When Rh at the Ta position (Rh(Ta)) in alpha-tantalum hemicarbide in No. 164 (sublattice concentration 1/18) is calculated with r2SCAN meta-GGA, the energy of substitution is 1.9 eV.

When a neutral Sr vacancy in Sr6Mg2N in Fm-3m (36-atom cell) is calculated with r2SCAN meta-GGA, the near-Fermi-level density of states (DOS, window half-width ≈ 0.4 eV) is 0.890 states/eV per atom.